When the gas-phase dissociative ionization e⁻ + P(CF3)3 → P(CF3)2 + CF3⁺ + 2 e⁻ is calculated with B2GP-PLYP-D3(BJ)//ωB97X-D3(BJ) (remark: not checked against measurements), the thermochemical threshold energy at 0 K is 11.90 eV.

We ran scalar-relativistic r2SCAN on an isolated Cl⁰–Sn⁰ atom pair (for the lowest state found, signed by the polarity of the tin end) and found that its dipole moment (1.2 Å apart) is -2.17 D, its dipole moment (1.3 Å apart) is -2.46 D, its dipole moment (1.4 Å apart) is -2.52 D, its dipole moment (1.5 Å apart) is -2.36 D, its dipole moment (1.6 Å apart) is -2.05 D and its dipole moment (1.8 Å apart) is -1.11 D.

When the reaction O(surface) + 2 HF(g) → 2 F(surface) + H2O(g) on initially bare rutile TiO2(110), after replacing 3.5 O per nm² by 2 F each (1.15 nm² cell) is calculated with r2SCAN+rVV10 (remark: not checked against measurements; sensitive to the slab's thickness), the mean reaction energy (from zero up to this coverage) is -1.76 eV and the mean reaction energy (from 2.6 per nm² up to this coverage) is -1.48 eV.

We ran r2SCAN meta-GGA on an O atom (bonded to 3 In and 1 Zn; 2.99 Å from the defect) at an O vacancy (charge +2; the missing O was bonded to 2 In and 1 Ga; nearest metals In at 2.2 Å, Ga at 2.3 Å, In at 2.6 Å, In at 3.0 Å and Ga at 3.4 Å) in a-In–Ga–Zn–O with cation ratio In:Ga:Zn = 3:2:1 (remark: such values missed their lab check; a learned potential made the glass) and found that its quadrupole coupling C_Q of ¹⁷O is 2.91 MHz and its field-gradient asymmetry η is 0.15.

We ran HSE06 on r2SCAN geometries on interstitial Pb in amorphous Al2O3 (q = +4, midgap Fermi level, mean over the most stable site in each supercell) (remark: not checked against measurements; a learned potential made the glass) and found that its solution energy (against a free Pb atom) is 3.51 eV.

When the gas-phase dissociative ionization e⁻ + GeMeCl2 → GeMeCl + Cl⁺ + 2 e⁻ is calculated with ωB97M-V//ωB97X-D3(BJ) (remark: not checked against measurements), the thermochemical threshold energy at 0 K is 15.56 eV.

We ran r2SCAN+rVV10 on the reaction [C4H10O3P]H* + HfI4 → [C4H10O3P]HfI3* + HI at a full inhibitor layer of butylphosphonic acid (bound by BuPO3H2 + OH* → PC4H10O3* + H2O; 3.3 per nm²) on amorphous HfO2 film surface with an areal OH density of 6.7/nm² (lateral cell area: 1.19 nm²) (remark: not checked against measurements; one patch of a glass that a learned potential made; the top may be a constrained point on the way into the layer) and found that its transition-state energy (relative to the separated reactants) is -0.39 eV.

When the reaction CH3C(N)(O)N* → CH3C(O)N* + N* on Cu(111) is calculated with RPBE//rev-vdW-DF2 (remark: not checked against measurements), the reaction energy (each species adsorbed separately) is -1.38 eV.